{"formula": "Ir(CH2CH)(C2H4)(acac) on Ir(100)", "case": "acac: acetylacetonate", "xc": "rev-vdW-DF2", "longest C-O bond length within the adsorbate [Å]": 1.39}
{"formula": "anatase TiO2 co-doped with 1 B on Ti and 1 F on O sites per 16 formula units", "case": "minimum-energy configuration among those examined, symmetry P1, at zero applied stress, ideal anatase axes ordered a ≤ b", "xc": "PBEsol", "remark": "not checked against measurements; the cell is polar, so this may be a frozen ferroelectric's response; includes local shifts around the defects", "ionic polarization from formal charges [μC/cm²]": 11.0}
{"formula": "layered hexagonal (held flat) AlN with Ga on 8.33% of the cation sites and Lu on 8.33% of the cation sites", "case": "stress-free, one quasi-random Al40Ga4Lu4N48 cell", "xc": "PBEsol", "remark": "not checked against measurements", "lattice constant a [Å]": 3.357, "lattice constant c [Å]": 4.243}
{"formula": "a-In–Ga–Zn–O with cation ratio In:Ga:Zn = 1:3:6", "case": "O atom (bonded to 1 In, 1 Ga and 1 Zn; 3.81 Å from the defect) at interstitial H (charge +1; as a hydroxyl; nearest metals Ga at 2.5 Å, Zn at 2.6 Å, In at 3.0 Å, Zn at 3.0 Å and Zn at 3.1 Å)", "xc": "HSE06 on r2SCAN geometries", "remark": "such values missed their lab check; a learned potential made the glass", "quadrupole coupling C_Q of ¹⁷O [MHz]": 5.27}
{"formula": "monoclinic HfO2", "sg": "P21/c, No. 14", "case": "V_O-N_O associate, first O site 4-coordinate by Hf, mean 2.20 Å, second O site 4-coordinate by Hf, mean 2.20 Å, spin-only moments 0 μB (charge -1) and 1 μB (charge -2), charge -2 in a higher-lying local minimum", "xc": "DD-r2SCAN", "remark": "the pair isn't bound at some charges; the host also self-traps holes; such values missed their lab check", "vertical emission energy if radiative (hole capture at charge -2) [eV]": 5.31}
{"formula": "Sb-doped MgZnO2 (Pmc2₁), 6.25% Sb_Zn, 1.3×10²¹ cm⁻³", "case": "ordered alloy, neutral dopants (periodic supercell), pristine r2SCAN lattice, site symmetry Cs, spin-orbit coupling excluded", "xc": "TASK on r2SCAN geometries", "remark": "the same calculation in HSE06 missed its lab check; another form is close in energy, and other methods may prefer it; dopant states pin the Fermi level, so the carrier count is an estimate", "optical effective mass along a (undoped host with as many electrons in rigid bands) [m_e]": 0.447, "optical effective mass along b (undoped host with as many electrons in rigid bands) [m_e]": 0.474, "optical effective mass along c (undoped host with as many electrons in rigid bands) [m_e]": 0.460}
{"formula": "a-In–Ga–Zn–O with cation ratio In:Ga:Zn = 2:1:3", "case": "O atom (bonded to 2 In and 1 Zn; 3.44 Å from the defect) at an O vacancy (charge +2; the missing O was bonded to 1 Ga and 3 Zn; nearest metals Zn at 2.2 Å, Ga at 2.2 Å, Zn at 2.2 Å, Zn at 2.6 Å and Ga at 3.2 Å)", "xc": "LAK on r2SCAN geometries", "remark": "such values missed their lab check; a learned potential made the glass; includes a lasting rearrangement of the glass", "quadrupole coupling C_Q of ¹⁷O [MHz]": 4.68}
{"formula": "fluorinated wurtzite ZnO(10-10), with 11.9 F per nm²", "case": "ligand transfer F* + HfCl4 → Cl* + HfFCl3, which hands Cl to a top Zn atom (originally bonded to 4 F and 1 O), 1.34 nm² cell", "xc": "transition-state theory on RPBE//r2SCAN+rVV10", "remark": "r2SCAN+rVV10 missed its lab check on barriers; a higher saddle may lie on the way; the products lie above the transition state; the saddle may be that of another motion; the surface is metastable, as it has a lower form", "log10 of the rate constant of crossing the barrier in s⁻¹ (from the adsorbed state, 150 °C)": 8.3, "log10 of the rate constant of crossing the barrier in s⁻¹ (from the adsorbed state, 250 °C)": 9.2, "log10 of the rate constant of crossing the barrier in s⁻¹ (from the adsorbed state, 350 °C)": 9.8}
{"formula": "low-density a-SiO2 with one extra La atom", "case": "Fermi energy at midgap", "xc": "DD-PBE0 on r2SCAN geometries", "remark": "not checked against measurements; the glass is a bond-switching model; a higher charge may be more stable", "most stable charge state [e]": 1}
{"formula": "W2C", "sg": "P-31m, No. 162", "case": "In_W defect", "xc": "optB86b-vdW on r2SCAN geometries", "remark": "not checked against measurements", "solution energy (against bulk In and bulk W) [eV]": 2.84}
{"formula": "glassy Y2O3", "case": "reaction Y-O + HCl → Y-Cl + H-O of one molecule with one Y-O bond, one representative scissile bond (2.22 Å), attacked Y centre bound to 6 O, leaving-group O bound to 4 Y at 104°, 106° and 135° to the scissile bond", "xc": "rev-vdW-DF2 on r2SCAN+rVV10 geometries", "remark": "the same calculation in r2SCAN+rVV10 missed its lab check on reaction energies; a learned potential made the glass; other bonds change too; the search is unsure in glasses with a metal; the molecule falls apart with no barrier; the attacked bond doesn't fully break; counted from a lower form of the glass", "reaction energy (from the free gas and the empty glass, negative if favourable) [eV]": -0.30}
{"formula": "amorphous Ga-Zn oxide (Ga:Zn = 5:1)", "case": "O atom (bonded to 3 Ga and 1 Zn at 1.86 to 2.23 Å), defect-free, quenched sample 3", "xc": "LAK on r2SCAN geometries", "remark": "such values missed their lab check; a learned potential made the glass", "quadrupole coupling C_Q of ¹⁷O [MHz]": 3.20}